formula & space group & system & measured & theory & remark & formation energy per atom [eV atom⁻¹] \\
\hline
rhombohedral Hf$_3$S$_2$SeTe$_3$ & R3, rhombohedral & - & - & r²SCAN+D3(BJ) & - & -1.37 \\
orthorhombic Pd$_6$CoAl$_2$ & Fmmm, orthorhombic & - & - & DFT-LDA & not the ground state; doubtful: it includes the strain energy of another functional's geometry & -0.49 \\
orthorhombic Ga$_4$Al$_3$N$_3$As$_4$ & Imm2, orthorhombic & - & - & revTPSS & doubtful: it includes the strain energy of another functional's geometry & -0.29 \\
monoclinic C$_5$H$_4$N$_2$Se$_2$ & P2$_1$/m, monoclinic & - & - & r²SCAN+rVV10 & - & 0.10 \\
rhombohedral Hg$_8$SeTe$_7$ & R3m, rhombohedral & - & - & r2SCAN meta-GGA & - & -0.19 \\
CaAu2SiSe4 & I222 & - & - & MACE-MPA-0 (machine-learned potential) & - & -0.67 \\
RuNi3Co2 & P3m1 & - & - & BLYP & doubtful: it includes the strain energy of another functional's geometry & 0.15 \\
orthorhombic BaCo$_2$Si & Pmmn, orthorhombic & - & - & TM & doubtful: it includes the strain energy of another functional's geometry & -0.21 \\
rhombohedral Sc$_4$PdPt$_2$Ga & R-3m, rhombohedral & - & - & DFT (PBEsol) & - & -1.00 \\
tetragonal Nb$_5$MnRh$_4$ & P4/mmm, tetragonal & - & - & HSE06 hybrid DFT & - & -0.29 \\
hexagonal Sc$_3$CoCu$_2$Al$_3$ & P-62m, hexagonal & - & - & r2SCAN meta-GGA & - & -0.47 \\
monoclinic BaCaMn$_4$P$_4$ & Pm, monoclinic & - & - & PET-OMat-S (machine-learned potential) & - & -0.62 \\
SnGeS3 & P-31m & - & - & r²SCAN+rVV10 & - & -0.41 \\
hexagonal La$_2$PdNiSn$_2$ & P-6m2, hexagonal & - & - & PET-OMat-S (machine-learned potential) & doubtful: it relaxed to a cell whose proportions differ from the given one's by over 8% & -0.72 \\
orthorhombic Pb$_5$Sn$_2$Se$_7$ & Immm, orthorhombic & Immm-ordered, unlike-pair fraction 29% & - & SOGGA11 & - & -0.48 \\
rhombohedral GeSiC$_2$ & R3m, rhombohedral & - & - & MACE-MPA-0 (machine-learned potential) & doubtful: it includes the strain energy of another functional's geometry & 0.62 \\
triclinic La$_4$PdPt$_3$Si$_4$ & P1, triclinic & P1 ordering & - & r2SCAN meta-GGA & - & -1.20 \\
Hf3NbC2N2 & R-3m & - & - & DFT (PBEsol) & - & -1.44 \\
monoclinic Ba$_4$Mo$_2$SO$_7$ & C2/m, monoclinic & - & - & HSE06 hybrid DFT & - & -2.18 \\
MoCu3S4 & P-43m & - & - & PET-OMat-S (machine-learned potential) & - & -0.42 \\
hexagonal Ti$_4$InAs$_3$ & P6$_3$/mmc, hexagonal & - & - & r2SCAN meta-GGA & - & -0.79 \\
triclinic Mg$_2$Zn$_4$Se$_5$S & P1, triclinic & - & - & DFT (PBEsol) & - & -0.86 \\
rhombohedral Ga$_2$Al$_2$BAs$_5$ & R3m, rhombohedral & - & - & DFT (PBEsol) & - & -0.17 \\
tetragonal Sc$_3$Ag$_2$In & P4/mmm, tetragonal & - & - & r2SCAN meta-GGA & - & -0.38 \\
cubic CsTaCl$_6$ & F-43m, cubic & - & CsTaCl6 (phase not stated): formation enthalpy = -1410 kJ/mol (single crystal, 298 K) & SCAN & - & -1.81 \\
tetragonal WPt$_6$Sn & P4/mmm, tetragonal & - & - & DFT (PBEsol) & - & -0.27 \\
TiPdPb & F-43m & - & - & HSE06 hybrid DFT & - & -0.44 \\
cubic Ag$_3$PSe$_4$ & P-43m, cubic & - & - & r2SCAN meta-GGA & - & -0.10 \\
trigonal Cd$_2$Zn$_2$Se$_3$Te & P3m1, trigonal & - & - & PET-MAD-S 1.6 (machine-learned potential) & - & -0.70 \\
hexagonal CsPbGeO$_3$F & P-6m2, hexagonal & - & - & WC & - & -1.53 \\
orthorhombic PdCuBiSeS & Cmc2$_1$, orthorhombic & - & - & BEEF-vdW & - & -0.25 \\
Au3Sn4 & C2/m & - & - & r2SCAN meta-GGA & - & -0.10 \\